ordered Ca2Al1.5Ga0.5O5 (Cm, #8) by DFT (r2SCAN) → alloy formation enthalpy from the Ima2 parent compounds Ca2Ga2O5 and Ca2Al2O5 -0.556 meV atom⁻¹